Simulation summary

Compound	Space group	Theory	Result
ZnIn2Se4	Amm2	r2SCAN meta-GGA	electron mass in the lightest direction 0.12 mₑ; electron mass in the heaviest direction 0.16 mₑ; density-of-states mass of the electrons 0.13 mₑ; electrons' distance to the next band at their edge 0.80 eV; electrons' least distance to the next band, among the states near their edge 0.73 eV; hole mass in the lightest direction 0.26 mₑ
monoclinic TaSnCuS5	P21/m	r2SCAN meta-GGA	electron mass in the lightest direction 0.23 mₑ; density-of-states mass of the electrons 1.40 mₑ; electrons' distance to the next band at their edge 0.09 eV; electrons' least distance to the next band, among the states near their edge 0.06 eV; hole mass in the lightest direction 0.45 mₑ; density-of-states mass of the holes 3.16 mₑ